{"formula": "rhombohedral F6 Hg1 Rh1", "sg": "No. 148", "xc": "r2SCAN+D3(BJ)-ATM", "highest spin moment of any atom [Bohr magnetons]": 0.642}